DFT results

[HSE06 hybrid DFT] zinc-blende AlP, Mn interstitial, chemical potentials referenced to the elemental phases (remark: a lower state may be missing; a hybrid suits this metal reservoir poorly; not checked against measurements): formation energy with Fermi level in mid gap = 0.68 eV, most stable charge with Fermi level in mid gap = 2 e, formation energy with Fermi level at valence band top (charge +2) = -1.60 eV, formation energy with Fermi level at valence band top (charge +1) = -0.09 eV, formation energy with Fermi level at valence band top (charge 0) = 2.03 eV
[rev-vdW-DF2 with HSE06 band edges] 2H-MoSe2 [P63/mmc], Au on Mo's site, with the pure elements as reservoirs (remark: not checked against measurements): formation energy with Fermi level in mid gap = 5.31 eV, most stable charge with Fermi level in mid gap = 0.00 e
[rev-vdW-DF2 with HSE06 band edges] galena (PbS) [Fm-3m], Cd incorporated on the Pb sublattice, chemical potentials referenced to the elemental phases (remark: not checked against measurements): formation energy with Fermi level in mid gap = 0.16 eV, most stable charge with Fermi level in mid gap = 0.00 e
[r2SCAN+rVV10 with HSE06 band edges] monoclinic As2Se3 [P21/c], Ni on As's site, on the 4e site with 3 Se neighbours at a mean 2.42 Å, with the pure elements as reservoirs (remark: not checked against measurements): formation energy with Fermi level in mid gap = 0.62 eV, most stable charge with Fermi level in mid gap = -1 e
[rev-vdW-DF2 with HSE06 band edges] α-Ga2O3, Ag interstitial, chemical potentials referenced to the elemental phases (remark: a lower state may be missing; not checked against measurements): formation energy with Fermi level in mid gap = 5.30 eV, most stable charge with Fermi level in mid gap = 1 e
[HSE06 hybrid DFT] AlSb [F-43m], interstitial Au, with the pure elements as reservoirs (remark: a lower state may be missing; not checked against measurements): formation energy with Fermi level in mid gap = 1.50 eV, most stable charge with Fermi level in mid gap = 1 e, formation energy with Fermi level at valence band top (charge +1) = 0.62 eV, formation energy with Fermi level at valence band top (charge -1) = 2.63 eV
[rev-vdW-DF2 with HSE06 band edges] rhombohedral Bi2Se3, Mo incorporated on the Bi sublattice, chemical potentials referenced to the elemental phases (remark: not checked against measurements): formation energy with Fermi level in mid gap = 1.00 eV, most stable charge with Fermi level in mid gap = 1 e
[rev-vdW-DF2 with HSE06 band edges] ordered Mg0.5Zn0.5Se [P-4m2], Au incorporated on the Zn sublattice, ordered structure, atoms exchanged with the bulk elements (remark: not checked against measurements): formation energy with Fermi level in mid gap = 2.31 eV, most stable charge with Fermi level in mid gap = -1 e
[r2SCAN with HSE06 band edges] cubic Dy2O3, Zn incorporated on the Dy sublattice, substitutional 8a site bonded to 6 O, mean bond length at the site 2.28 Å, atoms exchanged with the pure elemental phases (remark: a lower state may be missing; the guest's 4f shell is frozen; not checked against measurements): formation energy with Fermi level in mid gap = 6.84 eV, most stable charge with Fermi level in mid gap = -1 e
[r2SCAN with HSE06 band edges] ordered In0.25Al0.75As [P-43m], O interstitial, ordered structure, atoms exchanged with the bulk elements (remark: a lower state may be missing; not checked against measurements): formation energy with Fermi level in mid gap = -1.86 eV, most stable charge with Fermi level in mid gap = -2 e
[HSE06 hybrid DFT] ordered Ga0.75Al0.25P [P-43m], B incorporated on the Ga sublattice, ordered structure, atoms exchanged with the bulk elements (remark: not checked against measurements): formation energy with Fermi level in mid gap = 1.37 eV, most stable charge with Fermi level in mid gap = 0.00 e, formation energy with Fermi level at valence band top (charge 0) = 1.37 eV
[r2SCAN with HSE06 band edges] ordered In0.5Al0.5P [P-4m2], As incorporated on the Al sublattice, chemical potentials referenced to the elemental phases (remark: not checked against measurements): formation energy with Fermi level in mid gap = 3.15 eV, most stable charge with Fermi level in mid gap = 0.00 e
[rev-vdW-DF2 with HSE06 band edges] Ge4SeS3 [P-1], Ga on Ge's site, an ordered alloy, on the 2i site with 3 S neighbours at a mean 2.44 Å, with the pure elements as reservoirs (remark: not checked against measurements): formation energy with Fermi level in mid gap = -0.13 eV, most stable charge with Fermi level in mid gap = -1 e
[r2SCAN+rVV10 with HSE06 band edges] stibnite Sb2S3 [Pnma], Bi on Sb's site, on the 4c site with 6 S neighbours at a mean 2.84 Å, with the pure elements as reservoirs (remark: a lower state may be missing; not checked against measurements): formation energy with Fermi level in mid gap = -0.34 eV, most stable charge with Fermi level in mid gap = 0.00 e
[HSE06 hybrid DFT] argutite (GeO2), Mn interstitial, chemical potentials referenced to the elemental phases (remark: a lower state may be missing; a hybrid suits this metal reservoir poorly; not checked against measurements): formation energy with Fermi level in mid gap = 0.57 eV, most stable charge with Fermi level in mid gap = 3 e, formation energy with Fermi level at valence band top (charge +4) = -5.56 eV, formation energy with Fermi level at valence band top (charge +3) = -5.09 eV, formation energy with Fermi level at valence band top (charge +2) = -2.80 eV, formation energy with Fermi level at valence band top (charge +1) = 0.22 eV
[HSE06 hybrid DFT] tetragonal PbTiO3 [P4mm], Ir on Ti's site, with the pure elements as reservoirs (remark: a hybrid suits this metal reservoir poorly; not checked against measurements): formation energy with Fermi level in mid gap = 8.52 eV, most stable charge with Fermi level in mid gap = -1 e, formation energy with Fermi level at valence band top (charge +2) = 7.17 eV, formation energy with Fermi level at valence band top (charge +1) = 7.60 eV, formation energy with Fermi level at valence band top (charge 0) = 8.70 eV, formation energy with Fermi level at valence band top (charge -1) = 10.08 eV
[HSE06 hybrid DFT] ordered Mg0.125Zn0.875Se [F-43m], Nb incorporated on the Mg sublattice, ordered structure, atoms exchanged with the bulk elements (remark: a hybrid suits this metal reservoir poorly; not checked against measurements): formation energy with Fermi level in mid gap = 2.35 eV, most stable charge with Fermi level in mid gap = 1 e, formation energy with Fermi level at valence band top (charge +3) = 0.51 eV, formation energy with Fermi level at valence band top (charge +2) = 0.55 eV, formation energy with Fermi level at valence band top (charge +1) = 1.10 eV, formation energy with Fermi level at valence band top (charge 0) = 3.49 eV
[rev-vdW-DF2 with HSE06 band edges] ordered In0.75Al0.25As [P-43m], Ca incorporated on the In sublattice, ordered structure, atoms exchanged with the bulk elements (remark: not checked against measurements): formation energy with Fermi level in mid gap = -0.26 eV, most stable charge with Fermi level in mid gap = -1 e
[rev-vdW-DF2 with HSE06 band edges] Si2CN4 [Aea2], Pd incorporated on the Si sublattice, chemical potentials referenced to the elemental phases (remark: not converged with the cell's size; not checked against measurements): formation energy with Fermi level in mid gap = 6.78 eV, most stable charge with Fermi level in mid gap = -1 e
[HSE06 hybrid DFT] ordered In0.25Al0.75P [P-43m], Mn interstitial, ordered structure, atoms exchanged with the bulk elements (remark: a lower state may be missing; a hybrid suits this metal reservoir poorly; not checked against measurements): formation energy with Fermi level in mid gap = 0.77 eV, most stable charge with Fermi level in mid gap = 2 e, formation energy with Fermi level at valence band top (charge +2) = -1.63 eV, formation energy with Fermi level at valence band top (charge +1) = -0.07 eV, formation energy with Fermi level at valence band top (charge 0) = 2.16 eV
[HSE06 hybrid DFT] ordered Mg0.5Zn0.5O [Pmc21], Al incorporated on the Zn sublattice, ordered structure, atoms exchanged with the bulk elements (remark: not checked against measurements): formation energy with Fermi level in mid gap = -4.43 eV, most stable charge with Fermi level in mid gap = 1 e, formation energy with Fermi level at valence band top (charge +1) = -6.36 eV
[r2SCAN+rVV10 with HSE06 band edges] ordered Mg0.75Cd0.25Te [P-43m], Cr incorporated on the Cd sublattice, ordered structure, atoms exchanged with the bulk elements (remark: not checked against measurements): formation energy with Fermi level in mid gap = 1.22 eV, most stable charge with Fermi level in mid gap = 0.00 e
[rev-vdW-DF2 with HSE06 band edges] α-BeO, Cd incorporated on the Be sublattice, chemical potentials referenced to the elemental phases (remark: not converged with the cell's size; not checked against measurements): formation energy with Fermi level in mid gap = 6.80 eV, most stable charge with Fermi level in mid gap = 0.00 e
[r2SCAN+rVV10 with HSE06 band edges] alpha-Sb2Te3, Sc incorporated on the Sb sublattice, chemical potentials referenced to the elemental phases (remark: an unsure finite-size correction; not checked against measurements): formation energy with Fermi level in mid gap = -3.16 eV, most stable charge with Fermi level in mid gap = 0.00 e